Within scalar-relativistic CCSD(T), an isolated pair of neutral Br and Cs atoms (lowest electronic state found, classical scattering by the repulsive part of the potential, by centre-of-mass energy) (remark: not checked against measurements) is found to have a diffusion cross section at 100 eV of 5.75 Å² and a diffusion cross section at 300 eV of 3.45 Å².
the He + As system (two neutral atoms in free space) (classical trajectories on the repulsive branch of the lowest potential curve found, at the stated c.m. energy) was studied in scalar-relativistic r²SCAN (remark: not checked against measurements), where its diffusion cross section at 100 eV equals 1.37 Å², its diffusion cross section at 300 eV equals 0.659 Å², its diffusion cross section at 1000 eV equals 0.247 Å² and its diffusion cross section at 3000 eV equals 0.0892 Å².
Within scalar-relativistic Hartree-Fock, an isolated pair of neutral Mg and Se atoms (lowest electronic state found, classical scattering by the repulsive part of the potential, by centre-of-mass energy) (remark: not checked against measurements) is found to have a diffusion cross section at 100 eV of 3.19 Å², a diffusion cross section at 300 eV of 1.82 Å², a diffusion cross section at 1000 eV of 0.909 Å² and a diffusion cross section at 3000 eV of 0.414 Å².
the Zn + Ge system (two neutral atoms in free space) (classical trajectories on the repulsive branch of the lowest potential curve found, at the stated c.m. energy) was studied in scalar-relativistic Hartree-Fock (remark: not checked against measurements), where its diffusion cross section at 100 eV equals 3.66 Å², its diffusion cross section at 300 eV equals 2.33 Å², its diffusion cross section at 1000 eV equals 1.27 Å² and its diffusion cross section at 3000 eV equals 0.646 Å².
Within scalar-relativistic CCSD(T), the Nb + Tl system (two neutral atoms in free space) (classical trajectories on the repulsive branch of the lowest potential curve found, at the stated c.m. energy) (remark: not checked against measurements) is found to have a diffusion cross section at 100 eV of 5.65 Å².
the Sc + Cr system (two neutral atoms in free space) (classical trajectories on the repulsive branch of the lowest potential curve found, at the stated c.m. energy) was studied in scalar-relativistic PBE0 (remark: not checked against measurements), where its diffusion cross section at 100 eV equals 2.98 Å², its diffusion cross section at 300 eV equals 1.81 Å², its diffusion cross section at 1000 eV equals 0.973 Å² and its diffusion cross section at 3000 eV equals 0.467 Å².
the Fe + La system (two neutral atoms in free space) (classical trajectories on the repulsive branch of the lowest potential curve found, at the stated c.m. energy) was studied in scalar-relativistic CCSD(T) (remark: not checked against measurements; less sure, as one determinant describes the pair poorly), where its diffusion cross section at 100 eV equals 4.01 Å², its diffusion cross section at 300 eV equals 2.66 Å² and its diffusion cross section at 1000 eV equals 1.52 Å².
Within scalar-relativistic MP2, the Ge + La system (two neutral atoms in free space) (classical trajectories on the repulsive branch of the lowest potential curve found, at the stated c.m. energy) (remark: not checked against measurements; less sure, as one determinant describes the pair poorly) is found to have a diffusion cross section at 100 eV of 5.08 Å², a diffusion cross section at 300 eV of 3.12 Å², a diffusion cross section at 1000 eV of 1.72 Å² and a diffusion cross section at 3000 eV of 0.903 Å².
Within scalar-relativistic LDA, the Si + V system (two neutral atoms in free space) (classical trajectories on the repulsive branch of the lowest potential curve found, at the stated c.m. energy) (remark: not checked against measurements) is found to have a diffusion cross section at 100 eV of 3.02 Å², a diffusion cross section at 300 eV of 1.80 Å², a diffusion cross section at 1000 eV of 0.811 Å² and a diffusion cross section at 3000 eV of 0.364 Å².
Within scalar-relativistic LDA, an isolated pair of neutral Br and Tc atoms (lowest electronic state found, classical scattering by the repulsive part of the potential, by centre-of-mass energy) (remark: not checked against measurements) is found to have a diffusion cross section at 100 eV of 4.55 Å², a diffusion cross section at 300 eV of 2.93 Å², a diffusion cross section at 1000 eV of 1.58 Å² and a diffusion cross section at 3000 eV of 0.833 Å².
an isolated pair of neutral Zn and Ta atoms (lowest electronic state found, classical scattering by the repulsive part of the potential, by centre-of-mass energy) was studied in scalar-relativistic LDA (remark: not checked against measurements), where its diffusion cross section at 100 eV equals 4.29 Å², its diffusion cross section at 300 eV equals 2.76 Å², its diffusion cross section at 1000 eV equals 1.60 Å² and its diffusion cross section at 3000 eV equals 0.901 Å².
the Mo + Te system (two neutral atoms in free space) (classical trajectories on the repulsive branch of the lowest potential curve found, at the stated c.m. energy) was studied in scalar-relativistic MP2 (remark: not checked against measurements), where its diffusion cross section at 100 eV equals 5.52 Å², its diffusion cross section at 300 eV equals 3.49 Å², its diffusion cross section at 1000 eV equals 1.91 Å² and its diffusion cross section at 3000 eV equals 1.04 Å².